First-principles data

Within r2SCAN meta-GGA, Hg3Zn5S5Se3 (space group P3m1) is found to have an E_f of -0.6 eV atom⁻¹.